* 4H-carborundum, iodine at the carbon position (IC), 4H structure, h site of the C sublattice, defect charge +3, 1 × 10^20 defects per cm³, scattering by free carriers omitted: r2SCAN + T-matrix and Boltzmann transport (remark: this method missed its lab check on dopants that give free carriers; the defect's scattering is probably a little low) lattice thermal conductivity at 300 K (perpendicular to c) 143 W/(m K), lattice thermal conductivity at 300 K (along c) 128 W/(m K)